SCC-DFTB (tight binding) predicts that the (0001) surface of 4H-Ag (4.7 Å film) (remark: doubtful: the k-mesh, or the interpolation on it, may be too coarse) has a density of states within about 0.2 eV of the Fermi level of 0.350 states/eV per atom.
r²SCAN predicts that the (110) surface of GdO in F-43m (5.7 Å film) (remark: not the ground state; doubtful) has a density of states within about 0.2 eV of the Fermi level of 0.392 states/eV per atom and a spin polarisation near the Fermi level of 93.98 %.
PBE+D3(BJ) gives the (10-11) surface of LaCu2 in P6/mmm (10.5 Å film) a density of states within about 0.2 eV of the Fermi level of 0.784 states/eV per atom.
r²SCAN predicts that Al₃Cu in Pm3̄m has a density of states within about 0.2 eV of the Fermi level of 0.340 states/eV per atom and a mean Fermi velocity of 13.11 10⁵ m/s.
GGA-PBE gives a (100) film of MgW (about 12 Å thick) a density of states within about 0.2 eV of the Fermi level of 0.792 states/eV per atom.
PW91 predicts that hcp Ge in P6₃/mmc has a density of states within about 0.2 eV of the Fermi level of 0.417 states/eV per atom and a mean Fermi velocity of 14.70 10⁵ m/s.
GGA-PBE predicts that the (010) surface of Pt₃Co₂Fe in C2/m (7.6 Å film) has a density of states within about 0.2 eV of the Fermi level of 1.160 states/eV per atom, a spin polarisation near the Fermi level of -58.53 % and a largest spin moment on one atom of 3.141 μB.
GGA-PBEsol gives the (100) surface of Cu₂MoTi in Pmn2₁ (6.6 Å film) a density of states within about 0.2 eV of the Fermi level of 0.923 states/eV per atom.
PW91 predicts that TiSi in Cmmm has a density of states within about 0.2 eV of the Fermi level of 0.569 states/eV per atom.
GGA-PBE predicts that the (11-20) surface of TiMoCS in P-6m2 (8.0 Å film) has a density of states within about 0.2 eV of the Fermi level of 0.627 states/eV per atom.
GGA-PBEsol predicts that the (11-20) surface of LiOsO3 in R-3c (10.2 Å film) has a density of states within about 0.2 eV of the Fermi level of 0.444 states/eV per atom.
r²SCAN gives the (101̄0) surface of WV₂C₃ in P6̄2c (12.8 Å film) a density of states within about 0.2 eV of the Fermi level of 0.674 states/eV per atom.
r²SCAN gives the (010) surface of IrPtGeSi in Pmn21 (11.0 Å film) a density of states within about 0.2 eV of the Fermi level of 0.528 states/eV per atom.
DFT-LDA gives the (001) surface of MnAu2 in I4/mmm (13.0 Å film) a density of states within about 0.2 eV of the Fermi level of 0.506 states/eV per atom, a spin polarisation near the Fermi level of -41.15 % and a largest spin moment on one atom of 3.788 μB.
GGA-PBE predicts that the (100) surface of NiVHfSi₂ in I4̄m2 (3.7 Å film) has a density of states within about 0.2 eV of the Fermi level of 0.987 states/eV per atom.
PW91 predicts that a thin film exposing the (101̄0) face of Ru (about 7 Å thick) has a density of states within about 0.2 eV of the Fermi level of 1.471 states/eV per atom.
r²SCAN gives the (010) surface of AuLa in Cmcm (11.4 Å film) a density of states within about 0.2 eV of the Fermi level of 0.904 states/eV per atom.
GGA-PBE gives NiTiSi₂ in Pmn2₁ a density of states within about 0.2 eV of the Fermi level of 0.371 states/eV per atom.
GGA-PBE predicts that the (100) surface of MnWAs in P4/nmm (3.8 Å film) (remark: doubtful) has a density of states within about 0.2 eV of the Fermi level of 1.048 states/eV per atom.
GGA-PBEsol gives the (010) surface of Ni₂FeTi₂Zr in P2₁/m (8.2 Å film) (remark: doubtful) a density of states within about 0.2 eV of the Fermi level of 0.824 states/eV per atom.
GGA-PBEsol gives the (110) surface of B2 AlPd (4.4 Å film) a density of states within about 0.2 eV of the Fermi level of 0.497 states/eV per atom.
optB88-vdW predicts that a two-dimensional structure of WNbS₄ in Cm (2 layers) has a density of states within about 0.2 eV of the Fermi level of 0.464 states/eV per atom.
optB88-vdW predicts that a two-dimensional structure of 3R-Nb₂CS₂ (1 layer) has a density of states within about 0.2 eV of the Fermi level of 0.294 states/eV per atom.
revPBE predicts that the (110) surface of PtRh in P4/mmm (3.8 Å film) has a density of states within about 0.2 eV of the Fermi level of 1.778 states/eV per atom.